Simulation summary

KIBr2 (space group R-3m), Cl substituting for Br, 1 in 14 by r2SCAN+rVV10 (remark: doubtful: it includes the strain energy of another functional's geometry) → substitution energy -0.22 eV
BaZrO3 (barium zirconium oxide) (space group No. 74), point defect Sc_Zr, 1 in 8 by MACE-MPA-0 (machine-learned potential) → substitution energy 1.33 eV
rock-salt scandium monoselenide (space group No. 225), point defect Rh_Sc, 1 in 16 by HSE06 (remark: doubtful: it includes the strain energy of another functional's geometry) → substitution energy 0.47 eV
LiInSe2 (lithium selenoindate) (space group No. 141), point defect Te_Se, 1 in 16 by r2SCAN → substitution energy 0.81 eV
fischesserite Ag3AuSe2, point defect Sb_Se, 1 in 8 by r2SCAN → substitution energy 0.98 eV
Be4CoAl (space group F-43m), Pd substituting for Co, 1 in 8 by r2SCAN+rVV10 → substitution energy -0.17 eV
Ge3 Hf1 Pt4 Sr2 (space group No. 21), point defect Co_Pt (site 1 of 3), 1 in 12 by r2SCAN → substitution energy 0.87 eV
In1 S2 Sc1 (space group No. 166), point defect Zn_In, 1 in 7 by LDA (remark: doubtful: it includes the strain energy of another functional's geometry) → substitution energy 1.32 eV
Al6 Y1 (space group No. 125), point defect La_Y, 1 in 4 by HSE06 → substitution energy -0.23 eV
chalcopyrite silver indium disulfide (space group No. 122), point defect Hg_In, 1 in 10 by LDA (remark: doubtful: it includes the strain energy of another functional's geometry) → substitution energy 1.64 eV
Li2SnGeS4 (space group Cm), Bi substituting for Sn, 1 in 4 by r2SCAN → substitution energy 1.30 eV
Zr3AlC2 MAX phase, point defect Sb_Zr (6-fold site), 1 in 18 by LDA (remark: doubtful: it includes the strain energy of another functional's geometry) → substitution energy 7.16 eV
Mg4HfSnO8 (space group F-43m), Bi substituting for Sn, 1 in 4 by PBEsol → substitution energy 2.37 eV
MoN (molybdenum mononitride) (space group No. 156), point defect Cr_Mo, 1 in 18 by HSE06 (remark: doubtful: it includes the strain energy of another functional's geometry) → substitution energy -0.61 eV
Al4 Ge2 La3 (space group No. 12), point defect Sn_Ge, 1 in 6 by r2SCAN+SOC → substitution energy 0.34 eV
H2VSeO5 (space group P-1), N substituting for O (next to 1 Se and 2 V), 1 in 20 by rVV10 → substitution energy 2.97 eV